DFT results

## Cl2F4Na2Pt in C2/m
r2SCAN shifted to the HSE06 gap results
n (E ∥ b, λ = 589 nm): 1.58
RI at 589 nm (vibration direction 29° from a): 1.59
n(589 nm) at 50° from c: 1.89